| formula | symmetry | method | result |
|---|---|---|---|
| tetragonal TaVPd6 | P4/mmm | r2SCAN | Ta 5d orbital occupancy per atom 3.6; occupied Ta 5d band centre relative to EF -3.61 eV; V 3d orbital occupancy per atom 3.7; occupied V 3d band centre relative to EF -1.69 eV; Pd 4d orbital occupancy per atom 9.3; occupied Pd 4d band centre relative to EF -3.45 eV |
| MgSnO3 | I4/mcm | r2SCAN | Sn 5s orbital occupancy per atom 0.6; tin 5s band centre (filled states only, valence band top at zero) -6.76 eV; Sn 5p orbital occupancy per atom 0.9; tin 5p band centre (filled states only, valence band top at zero) -4.06 eV; O 2p orbital occupancy per atom 5.2; oxygen 2p band centre (filled states only, valence band top at zero) -2.22 eV |
| orthorhombic NdNiGe3 | Cmmm | r2SCAN | Ge 4p orbital occupancy per atom 2.7; occupied Ge 4p band centre relative to EF -3.42 eV |
| PdIr2S4 | Pnma | r2SCAN | Pd 4d orbital occupancy per atom 8.9; palladium 4d band centre (filled states only, valence band top at zero) -2.76 eV; Ir 5d orbital occupancy per atom 7.6; iridium 5d band centre (filled states only, valence band top at zero) -2.91 eV; S 3p orbital occupancy per atom 4.4; sulfur 3p band centre (filled states only, valence band top at zero) -4.40 eV |
| ZrNi4Zn8 | I4/mmm | r2SCAN | Zr 4d orbital occupancy per atom 3.6; occupied Zr 4d band centre relative to EF -2.09 eV; Ni 3d orbital occupancy per atom 9.0; occupied Ni 3d band centre relative to EF -1.83 eV; Zn 3d orbital occupancy per atom 10; occupied Zn 3d band centre relative to EF -7.42 eV |
| monoclinic Rb2KGdI6 | C2 | r2SCAN+rVV10 | Rb 4p orbital occupancy per atom 6.0; rubidium 4p band centre (filled states only, valence band top at zero) -9.66 eV; K 3p orbital occupancy per atom 6.0; potassium 3p band centre (filled states only, valence band top at zero) -12.73 eV; Gd 5d orbital occupancy per atom 1.8; Gd 4f orbital occupancy per atom 7.1 |
| monoclinic Hf2ZnGe | P2_1/m | r2SCAN | Ge 4p orbital occupancy per atom 3.4; occupied Ge 4p band centre relative to EF -3.28 eV |
| monoclinic Ba2CaCoV2F14 | C2/c | r2SCAN+U | F 2p orbital occupancy per atom 5.7; fluorine 2p band centre (filled states only, valence band top at zero) -4.69 eV |
| CaAmV2O8 | I-4m2 | r2SCAN | Am 6d orbital occupancy per atom 1.3; americium 6d band centre (filled states only, valence band top at zero) -3.32 eV; Am 5f orbital occupancy per atom 5.7; americium 5f band centre (filled states only, valence band top at zero) -1.36 eV; V 3d orbital occupancy per atom 2.9; vanadium 3d band centre (filled states only, valence band top at zero) -3.40 eV |
| monoclinic Y5Se2S5 | C2/m | r2SCAN | Y 4d orbital occupancy per atom 1.8; Se 4p orbital occupancy per atom 4.7; occupied Se 4p band centre relative to EF -3.72 eV; S 3p orbital occupancy per atom 4.8; occupied S 3p band centre relative to EF -4.49 eV |
| orthorhombic ordered Hf1.5Ti0.5Sb | Immm | r2SCAN | Sb 5p orbital occupancy per atom 3.6; occupied Sb 5p band centre relative to EF -4.19 eV |
| trigonal FeZrI6 | P-31m | r2SCAN+U+rVV10 | Fe 3d orbital occupancy per atom 6.3; iron 3d band centre (filled states only, valence band top at zero) -4.33 eV; Zr 4d orbital occupancy per atom 2.7; I 5p orbital occupancy per atom 5.3; iodine 5p band centre (filled states only, valence band top at zero) -1.82 eV |